Computed values

ωB97X-D3(BJ) run on reactant complex of the gas-phase ligand exchange MoO2(acac)2 + BH3 → MoH(O)2(acac) + BH2OC(CH3)(CHC(CH3)(O)), singlet; acac: acetylacetonate finished: length of the Mo–O bond that is cleaved in the reaction = 1.96 Å, Mayer bond order of the Mo–O bond broken in the reaction = 1.12, length of the B–H bond that is cleaved in the reaction = 1.22 Å, Mayer bond order of the B–H bond broken in the reaction = 0.96, Mo-H bond distance (bond that forms during the reaction) = 3.48 Å, Mo-H MBO (bond formed on reaction) = 0.00
B3LYP-D4/C-PCM run on first intermediate (INT1) of the MoO2(OH)-OMoO2OH + HF2⁻ reaction in water (Mo–O bond cleavage, cluster model of MoO3), 1 further explicit water, etchant at 1 mol/L, a path on which the metal first binds the new group; at this point: with the bond whole and a new group other than water on the metal finished: Mo–O_LG distance (LG: leaving group) = 1.907 Å, new Mo–F bond length = 1.926 Å, new bond–leaving group bond angle = 150 deg